DFT results

Compound  Symmetry  Method  Result
KCd2MoF8  P2/m  r2SCAN+U shifted to the HSE06 gap  refractive index extrapolated to infinite wavelength 1.55; ε∞ 2.42; n at 589 nm 1.57; Δn (long-wavelength limit) 0.036; birefringence at 589 nm 0.038; reciprocal dispersive power 47
PbBiPuO6  P-31c, #163  r2SCAN shifted to the HSE06 gap  refractive index extrapolated to infinite wavelength 2.51; ε∞ 6.30; n at 589 nm 2.80; Δn (long-wavelength limit) 0.273; birefringence at 589 nm 0.354; absorption threshold for vertical transitions at α = 1 μm⁻¹ 2.53 eV
C7H9CuNO7P2  P-1, #2  r2SCAN+rVV10 shifted to the HSE06 gap  refractive index extrapolated to infinite wavelength 1.75; ε∞ 3.06; n at 589 nm 1.78; Δn (long-wavelength limit) 0.143; birefringence at 589 nm 0.153; reciprocal dispersive power 30
NbP2NCl12  C2/c, #15  r2SCAN+rVV10 shifted to the HSE06 gap  refractive index extrapolated to infinite wavelength 1.90; ε∞ 3.60; n at 589 nm 1.97; Δn (long-wavelength limit) 0.026; birefringence at 589 nm 0.032; reciprocal dispersive power 15
FrI2F  P4/mmm, #123  r2SCAN+rVV10 shifted to the HSE06 gap  refractive index extrapolated to infinite wavelength 2.00; ε∞ 4.01; n at 589 nm 2.13; Δn (long-wavelength limit) 0.786; birefringence at 589 nm 1.015; absorption threshold for vertical transitions at α = 1 μm⁻¹ 3.44 eV
KSr2NpBr8  P2/m, #10  r2SCAN+rVV10 shifted to the HSE06 gap  refractive index extrapolated to infinite wavelength 1.69; ε∞ 2.86; n at 589 nm 1.72; Δn (long-wavelength limit) 0.026; birefringence at 589 nm 0.030; reciprocal dispersive power 39
FrHS2O7  P-1  r2SCAN shifted to the HSE06 gap  refractive index extrapolated to infinite wavelength 1.55; ε∞ 2.39; n at 589 nm 1.56; Δn (long-wavelength limit) 0.032; birefringence at 589 nm 0.032; reciprocal dispersive power 77
CaCeN2  I4_1/amd, #141  r2SCAN shifted to the HSE06 gap  refractive index extrapolated to infinite wavelength 2.78; ε∞ 7.72; n at 589 nm 3.23; Δn (long-wavelength limit) 0.134; birefringence at 589 nm 0.105; absorption threshold for vertical transitions at α = 1 μm⁻¹ 2.32 eV
CoMn2V3(PO4)6  P1, #1  r2SCAN+U shifted to the HSE06 gap  refractive index extrapolated to infinite wavelength 1.99; ε∞ 3.96; n at 589 nm 2.11; Δn (long-wavelength limit) 0.081; birefringence at 589 nm 0.211; absorption threshold for vertical transitions at α = 1 μm⁻¹ 1.38 eV
MgCdO2  R-3m  r2SCAN shifted to the HSE06 gap  refractive index extrapolated to infinite wavelength 1.98; ε∞ 3.92; n at 589 nm 2.03; Δn (long-wavelength limit) 0.073; birefringence at 589 nm 0.084; reciprocal dispersive power 22
CuAlTeS  I212121  r2SCAN shifted to the HSE06 gap  refractive index extrapolated to infinite wavelength 2.64; ε∞ 6.97; n at 589 nm 2.88; Δn (long-wavelength limit) 0.038; birefringence at 589 nm 0.099; absorption threshold for vertical transitions at α = 1 μm⁻¹ 1.98 eV
CsPb(BF4)Cl2  P-4m2  r2SCAN shifted to the HSE06 gap + SOC  refractive index extrapolated to infinite wavelength 1.73; ε∞ 2.99; n at 589 nm 1.79; Δn (long-wavelength limit) 0.183; birefringence at 589 nm 0.235; reciprocal dispersive power 15